According to mBEEF, Zr<sub>2</sub>Ir<sub>3</sub>In<sub>2</sub> (R-3m) has a formation energy per atom of -0.7 eV/atom.